First-principles data

[HSE] an N vacancy near the interface of Si2N2O on Si(001), 4.6 Å into the amorphous Si2N2O from interface 2, at a site bonded to 3 Si (remark: one site in one model; a metastable level; this method missed its lab check; includes rebonding): charge transition level above the Si VBM for -1 → 0, at the fixed geometry of the initial charge state = -0.15 eV, E_relax after vertical transition (-1 → 0) = 0.98 eV, total mass-weighted displacement, 0/-1 = 7.1 amu^½ Å
[r²SCAN+rVV10] phosphosilicate glass with one P to eight Si (modelled as Si32P4O74), one Ar atom, at one cell's bottleneck, in a ring of 8 Si, 2 P and 10 O atoms, centred 2.11 Å from the nearest atom of the undisturbed glass, closest contact Ar to O 2.81 Å (remark: not checked against measurements; the glass is a bond-switching model): gas permeation barrier, taken as the maximum insertion energy along the easiest path through the glass with respect to the free gas = 0.96 eV, overall diffusion barrier along the optimal minimum-energy path (MEP) through the glass, referenced to the lowest-energy site = 1.20 eV, permeation-barrier zero-point correction ΔE_ZPE = 0.02 eV